| Formula | Symmetry | Case | Functional | K0 [GPa] | experiment |
|---|---|---|---|---|---|
| CdZnO2 | #156 | - | PET-OMAD-S (machine-learned potential) | 116 | - |
| WMoGe2Si2 | #123 | - | r2SCAN | 203 | - |
| TiNbMo2 | P2/m | - | MACE-MPA-0 (machine-learned potential) | 212 | - |
| rock-salt ZrC | #225 | pressurized to 4 GPa | PET-OMAD-S (machine-learned potential) | 229 | ZrC (Fm-3m) at ambient pressure: bulk modulus 223.1 GPa |